Computed values

- W, substitutional Hf: PBEsol (remark: this method missed its lab check) change in defect formation energy at -1.5% volumetric strain under hydrostatic deformation 100 meV, change in defect formation energy at +1.5% volumetric strain under hydrostatic deformation -102 meV, ΔE_f at -2% biaxial strain in the (110) plane 149 meV, ΔE_f at +2% biaxial strain in the (110) plane -168 meV, formation energy change ΔE_form (uniaxial stress ∥ [100], -1% strain) 29 meV, formation energy change ΔE_form (uniaxial stress ∥ [100], +1% strain) -30 meV
- B2 RuAl [Pm-3m], Re on Ru's site: PBEsol (remark: not checked against measurements) change in defect formation energy at -1.5% volumetric strain under hydrostatic deformation 38 meV, change in defect formation energy at +1.5% volumetric strain under hydrostatic deformation -36 meV, ΔE_f at -2% biaxial strain in the (001) plane 57 meV, ΔE_f at +2% biaxial strain in the (001) plane -58 meV, formation energy change ΔE_form (uniaxial stress ∥ [100], -1% strain) 9 meV, formation energy change ΔE_form (uniaxial stress ∥ [100], +1% strain) -8 meV
- monoclinic InGaZnO4 [No. 10], In-site Sn, cation-ordered phase, lowest-total-energy configuration at each defect charge: HSE06 (remark: not checked against measurements) hydrostatic strain-induced shift in formation energy for charge state q = +1 at ΔV/V = -1.5%, with E_F at the valence band maximum 9 meV, hydrostatic strain-induced shift in formation energy for charge state q = +1 at ΔV/V = +1.5%, with E_F at the valence band maximum -9 meV, change in defect formation energy at -2% biaxial strain in the (001) plane for charge state +1, with the Fermi level at the VBM -214 meV, change in defect formation energy at +2% biaxial strain in the (001) plane for charge state +1, with the Fermi level at the VBM 238 meV, ΔE_f (q = +1, E_F = E_VBM) at -1% strain under uniaxial stress along [100] -28 meV, ΔE_f (q = +1, E_F = E_VBM) at +1% strain under uniaxial stress along [100] 30 meV
- cubic diamond (C), native C interstitial paired with a native C interstitial, lowest-energy configuration for each charge state: HSE06 hydrostatic strain-induced shift in formation energy for charge state q = -1 at ΔV/V = -1.5%, with E_F at the valence band maximum 922 meV, hydrostatic strain-induced shift in formation energy for charge state q = -1 at ΔV/V = +1.5%, with E_F at the valence band maximum -899 meV, formation energy relative to the unstrained crystal at -2% biaxial strain in the (001) plane, most stable orientation, defect charge -1, Fermi energy at the valence band edge 1398 meV, formation energy relative to the unstrained crystal at +2% biaxial strain in the (001) plane, most stable orientation, defect charge -1, Fermi energy at the valence band edge -2818 meV, strain-induced shift in formation energy for the lowest-energy defect orientation, uniaxial stress along [110], -1% strain, q = -1, E_F = E_VBM 184 meV, strain-induced shift in formation energy for the lowest-energy defect orientation, uniaxial stress along [110], +1% strain, q = -1, E_F = E_VBM -843 meV
- β-NiAl, Ni-site Mn: PBEsol (remark: not checked against measurements) change in defect formation energy at -1.5% volumetric strain under hydrostatic deformation 9 meV, change in defect formation energy at +1.5% volumetric strain under hydrostatic deformation -9 meV, ΔE_f at -2% biaxial strain in the (001) plane -9 meV, ΔE_f at +2% biaxial strain in the (001) plane -37 meV, formation energy change ΔE_form (uniaxial stress ∥ [100], -1% strain) -1 meV, formation energy change ΔE_form (uniaxial stress ∥ [100], +1% strain) -3 meV
- wurtzite AlN [P63mc], P on Al's site, in its lowest form at each charge: HSE06 (remark: not checked against measurements) hydrostatic strain-induced shift in formation energy for charge state q = -2 at ΔV/V = -1.5%, with E_F at the valence band maximum 222 meV, hydrostatic strain-induced shift in formation energy for charge state q = -2 at ΔV/V = +1.5%, with E_F at the valence band maximum -225 meV, change in defect formation energy at -2% biaxial strain in the (001) plane for charge state -2, with the Fermi level at the VBM 501 meV, change in defect formation energy at +2% biaxial strain in the (001) plane for charge state -2, with the Fermi level at the VBM -630 meV, strain-induced shift in formation energy for the lowest-energy defect orientation, uniaxial stress along [100], -1% strain, q = -2, E_F = E_VBM 38 meV, strain-induced shift in formation energy for the lowest-energy defect orientation, uniaxial stress along [100], +1% strain, q = -2, E_F = E_VBM -147 meV
- cubic Y2O3 [No. 206], Y-site Hf, lowest-energy configuration for each charge state: HSE06 (remark: the supercell may bias an open shell's anisotropy; not checked against measurements) formation energy change ΔE_form of the defect in charge state 0 for a -1.5% hydrostatic change in cell volume -70 meV, formation energy change ΔE_form of the defect in charge state 0 for a +1.5% hydrostatic change in cell volume 66 meV, ΔE_f at -2% biaxial strain in the (001) plane, lowest-energy defect orientation, q = 0 -91 meV, ΔE_f at +2% biaxial strain in the (001) plane, lowest-energy defect orientation, q = 0 92 meV, strain-induced shift in formation energy for the lowest-energy defect orientation, uniaxial stress along [110], -1% strain, q = 0 -40 meV, strain-induced shift in formation energy for the lowest-energy defect orientation, uniaxial stress along [110], +1% strain, q = 0 -2 meV
- rock-salt TiC [Fm-3m], Co on Ti's site: PBEsol (remark: not checked against measurements) change in defect formation energy at -1.5% volumetric strain under hydrostatic deformation -98 meV, change in defect formation energy at +1.5% volumetric strain under hydrostatic deformation 93 meV, ΔE_f at -2% biaxial strain in the (001) plane -223 meV, ΔE_f at +2% biaxial strain in the (001) plane 175 meV, formation energy change ΔE_form (uniaxial stress ∥ [100], -1% strain) -43 meV, formation energy change ΔE_form (uniaxial stress ∥ [100], +1% strain) 38 meV
- monoclinic HfO2 [No. 14], Cu interstitial defect, lowest-energy configuration for each charge state: HSE06 (remark: not checked against measurements) hydrostatic strain-induced shift in formation energy for charge state q = -1 at ΔV/V = -1.5%, with E_F at the valence band maximum 223 meV, hydrostatic strain-induced shift in formation energy for charge state q = -1 at ΔV/V = +1.5%, with E_F at the valence band maximum -196 meV, change in defect formation energy at -2% biaxial strain in the (001) plane for charge state -1, with the Fermi level at the VBM 493 meV, change in defect formation energy at +2% biaxial strain in the (001) plane for charge state -1, with the Fermi level at the VBM -389 meV, ΔE_f (q = -1, E_F = E_VBM) at -1% strain under uniaxial stress along [100] 137 meV, ΔE_f (q = -1, E_F = E_VBM) at +1% strain under uniaxial stress along [100] -133 meV
- beta-Si3N4 [No. 176], Si-site vanadium, lowest-energy configuration for each charge state: HSE06 (remark: the supercell may bias an open shell's anisotropy; not checked against measurements) hydrostatic strain-induced shift in formation energy for charge state q = -1 at ΔV/V = -1.5%, with E_F at the valence band maximum 204 meV, hydrostatic strain-induced shift in formation energy for charge state q = -1 at ΔV/V = +1.5%, with E_F at the valence band maximum -204 meV, change in defect formation energy at -2% biaxial strain in the (001) plane for charge state -1, with the Fermi level at the VBM 294 meV, change in defect formation energy at +2% biaxial strain in the (001) plane for charge state -1, with the Fermi level at the VBM -369 meV, strain-induced shift in formation energy for the lowest-energy defect orientation, uniaxial stress along [100], -1% strain, q = -1, E_F = E_VBM 10 meV, strain-induced shift in formation energy for the lowest-energy defect orientation, uniaxial stress along [100], +1% strain, q = -1, E_F = E_VBM -98 meV
- zinc-blende SiGe [F-43m], interstitial O, an ordered alloy, in its lowest form at each charge: HSE06 (remark: not checked against measurements) formation energy change ΔE_form of the defect in charge state 0 for a -1.5% hydrostatic change in cell volume 106 meV, formation energy change ΔE_form of the defect in charge state 0 for a +1.5% hydrostatic change in cell volume -104 meV, ΔE_f at -2% biaxial strain in the (001) plane, lowest-energy defect orientation, q = 0 173 meV, ΔE_f at +2% biaxial strain in the (001) plane, lowest-energy defect orientation, q = 0 -186 meV, strain-induced shift in formation energy for the lowest-energy defect orientation, uniaxial stress along [110], -1% strain, q = 0 -4 meV, strain-induced shift in formation energy for the lowest-energy defect orientation, uniaxial stress along [110], +1% strain, q = 0 -93 meV
- Si2N2O [Cmc21], vacancy of O, in its lowest form at each charge: HSE06 (remark: not checked against measurements) hydrostatic strain-induced shift in formation energy for charge state q = +2 at ΔV/V = -1.5%, with E_F at the valence band maximum 33 meV, hydrostatic strain-induced shift in formation energy for charge state q = +2 at ΔV/V = +1.5%, with E_F at the valence band maximum -63 meV, change in defect formation energy at -2% biaxial strain in the (001) plane for charge state +2, with the Fermi level at the VBM -89 meV, change in defect formation energy at +2% biaxial strain in the (001) plane for charge state +2, with the Fermi level at the VBM -226 meV, ΔE_f (q = +2, E_F = E_VBM) at -1% strain under uniaxial stress along [100] -69 meV, ΔE_f (q = +2, E_F = E_VBM) at +1% strain under uniaxial stress along [100] 48 meV
- GaN, H interstitial defect paired with a native N interstitial, lowest-energy configuration for each charge state: HSE06 (remark: the pair may not be bound; not checked against measurements) hydrostatic strain-induced shift in formation energy for charge state q = +2 at ΔV/V = -1.5%, with E_F at the valence band maximum 299 meV, hydrostatic strain-induced shift in formation energy for charge state q = +2 at ΔV/V = +1.5%, with E_F at the valence band maximum -292 meV, change in defect formation energy at +2% biaxial strain in the (001) plane for charge state +2, with the Fermi level at the VBM -536 meV, strain-induced shift in formation energy for the lowest-energy defect orientation, uniaxial stress along [100], +1% strain, q = +2, E_F = E_VBM -123 meV
- α-Al2O3, O vacancy, lowest-energy configuration for each charge state: HSE06 (remark: the supercell may bias an open shell's anisotropy; not checked against measurements) hydrostatic strain-induced shift in formation energy for charge state q = +1 at ΔV/V = -1.5%, with E_F at the valence band maximum 17 meV, hydrostatic strain-induced shift in formation energy for charge state q = +1 at ΔV/V = +1.5%, with E_F at the valence band maximum -23 meV, change in defect formation energy at -2% biaxial strain in the (001) plane for charge state +1, with the Fermi level at the VBM 73 meV, change in defect formation energy at +2% biaxial strain in the (001) plane for charge state +1, with the Fermi level at the VBM 87 meV, strain-induced shift in formation energy for the lowest-energy defect orientation, uniaxial stress along [100], -1% strain, q = +1, E_F = E_VBM 10 meV, strain-induced shift in formation energy for the lowest-energy defect orientation, uniaxial stress along [100], +1% strain, q = +1, E_F = E_VBM 5 meV
- low quartz (SiO2), Si-site As paired with a native O interstitial, lowest-energy configuration for each charge state: HSE06 (remark: the supercell may bias an open shell's anisotropy; not checked against measurements) formation energy change ΔE_form of the defect in charge state 0 for a -1.5% hydrostatic change in cell volume 40 meV, formation energy change ΔE_form of the defect in charge state 0 for a +1.5% hydrostatic change in cell volume -33 meV, strain-induced shift in formation energy under -2% in-plane biaxial strain on (001), charge state q = 0 95 meV, strain-induced shift in formation energy under +2% in-plane biaxial strain on (001), charge state q = 0 -47 meV, strain-induced shift in formation energy for the lowest-energy defect orientation, uniaxial stress along [100], -1% strain, q = 0 9 meV, strain-induced shift in formation energy for the lowest-energy defect orientation, uniaxial stress along [100], +1% strain, q = 0 -23 meV
- zinc-blende GaAs [F-43m], Si on As's site, in its lowest form at each charge: HSE06 hydrostatic strain-induced shift in formation energy for charge state q = -1 at ΔV/V = -1.5%, with E_F at the valence band maximum -5 meV, hydrostatic strain-induced shift in formation energy for charge state q = -1 at ΔV/V = +1.5%, with E_F at the valence band maximum 3 meV, change in defect formation energy at -2% biaxial strain in the (001) plane for charge state -1, with the Fermi level at the VBM -90 meV, change in defect formation energy at +2% biaxial strain in the (001) plane for charge state -1, with the Fermi level at the VBM -134 meV, ΔE_f (q = -1, E_F = E_VBM) at -1% strain under uniaxial stress along [110] -61 meV, ΔE_f (q = -1, E_F = E_VBM) at +1% strain under uniaxial stress along [110] -33 meV
- monoclinic Ga2O3, O-site F paired with Ga-site Li, lowest-energy configuration for each charge state: HSE06 (remark: the supercell may bias an open shell's anisotropy; not checked against measurements) formation energy change ΔE_form of the defect in charge state 0 for a -1.5% hydrostatic change in cell volume 23 meV, formation energy change ΔE_form of the defect in charge state 0 for a +1.5% hydrostatic change in cell volume -32 meV, strain-induced shift in formation energy under -2% in-plane biaxial strain on (001), charge state q = 0 62 meV, strain-induced shift in formation energy under +2% in-plane biaxial strain on (001), charge state q = 0 -150 meV, formation energy relative to the unstrained crystal at -1% strain under [100] uniaxial stress, defect charge 0 29 meV, formation energy relative to the unstrained crystal at +1% strain under [100] uniaxial stress, defect charge 0 -34 meV
- Si, F interstitial defect paired with a H interstitial defect, lowest-energy configuration for each charge state: HSE06 formation energy change ΔE_form of the defect in charge state 0 for a -1.5% hydrostatic change in cell volume 141 meV, formation energy change ΔE_form of the defect in charge state 0 for a +1.5% hydrostatic change in cell volume -138 meV, ΔE_f at -2% biaxial strain in the (001) plane, lowest-energy defect orientation, q = 0 231 meV, ΔE_f at +2% biaxial strain in the (001) plane, lowest-energy defect orientation, q = 0 -237 meV, strain-induced shift in formation energy for the lowest-energy defect orientation, uniaxial stress along [110], -1% strain, q = 0 15 meV, strain-induced shift in formation energy for the lowest-energy defect orientation, uniaxial stress along [110], +1% strain, q = 0 -95 meV
- bixbyite In2O3 [Ia-3], Ru on In's site, in its lowest form at each charge: HSE06 (remark: the supercell may bias an open shell's anisotropy; not checked against measurements) formation energy change ΔE_form of the defect in charge state 0 for a -1.5% hydrostatic change in cell volume -91 meV, formation energy change ΔE_form of the defect in charge state 0 for a +1.5% hydrostatic change in cell volume 88 meV, ΔE_f at -2% biaxial strain in the (001) plane, lowest-energy defect orientation, q = 0 -145 meV, ΔE_f at +2% biaxial strain in the (001) plane, lowest-energy defect orientation, q = 0 110 meV, strain-induced shift in formation energy for the lowest-energy defect orientation, uniaxial stress along [110], -1% strain, q = 0 -25 meV, strain-induced shift in formation energy for the lowest-energy defect orientation, uniaxial stress along [110], +1% strain, q = 0 16 meV
- cubic BN [No. 216], B-site Co, lowest-energy configuration for each charge state: HSE06 (remark: not checked against measurements) hydrostatic strain-induced shift in formation energy for charge state q = +1 at ΔV/V = -1.5%, with E_F at the valence band maximum 291 meV, hydrostatic strain-induced shift in formation energy for charge state q = +1 at ΔV/V = +1.5%, with E_F at the valence band maximum -283 meV, formation energy relative to the unstrained crystal at -2% biaxial strain in the (001) plane, most stable orientation, defect charge +1, Fermi energy at the valence band edge 569 meV, formation energy relative to the unstrained crystal at +2% biaxial strain in the (001) plane, most stable orientation, defect charge +1, Fermi energy at the valence band edge -506 meV, strain-induced shift in formation energy for the lowest-energy defect orientation, uniaxial stress along [110], -1% strain, q = +1, E_F = E_VBM 172 meV, strain-induced shift in formation energy for the lowest-energy defect orientation, uniaxial stress along [110], +1% strain, q = +1, E_F = E_VBM -184 meV
- α-Ti [No. 194], substitutional Ru: PBEsol (remark: this method missed its lab check) change in defect formation energy at -1.5% volumetric strain under hydrostatic deformation -53 meV, change in defect formation energy at +1.5% volumetric strain under hydrostatic deformation 51 meV, ΔE_f at -2% biaxial strain in the (001) plane -66 meV, ΔE_f at +2% biaxial strain in the (001) plane 11 meV, change in defect formation energy at -1% strain under uniaxial stress along [100], most favorable orientation -56 meV, change in defect formation energy at +1% strain under uniaxial stress along [100], most favorable orientation -83 meV
- Mo, substitutional Ti: PBEsol (remark: this method missed its lab check) change in defect formation energy at -1.5% volumetric strain under hydrostatic deformation -11 meV, change in defect formation energy at +1.5% volumetric strain under hydrostatic deformation 6 meV, ΔE_f at -2% biaxial strain in the (110) plane -24 meV, ΔE_f at +2% biaxial strain in the (110) plane 4 meV, formation energy change ΔE_form (uniaxial stress ∥ [100], -1% strain) -2 meV, formation energy change ΔE_form (uniaxial stress ∥ [100], +1% strain) 3 meV
- Ir, substitutional Ru: PBEsol (remark: this method missed its lab check) change in defect formation energy at -1.5% volumetric strain under hydrostatic deformation -29 meV, change in defect formation energy at +1.5% volumetric strain under hydrostatic deformation 26 meV, ΔE_f at -2% biaxial strain in the (111) plane -62 meV, ΔE_f at +2% biaxial strain in the (111) plane 48 meV, formation energy change ΔE_form (uniaxial stress ∥ [100], -1% strain) -8 meV, formation energy change ΔE_form (uniaxial stress ∥ [100], +1% strain) 8 meV
- Nb [Im-3m], Cu on Nb's site: PBEsol (remark: this method makes the host too soft in shear; this method missed its lab check) change in defect formation energy at -1.5% volumetric strain under hydrostatic deformation -100 meV, change in defect formation energy at +1.5% volumetric strain under hydrostatic deformation 94 meV, ΔE_f at -2% biaxial strain in the (110) plane -87 meV, ΔE_f at +2% biaxial strain in the (110) plane 61 meV, formation energy change ΔE_form (uniaxial stress ∥ [100], -1% strain) -24 meV, formation energy change ΔE_form (uniaxial stress ∥ [100], +1% strain) 15 meV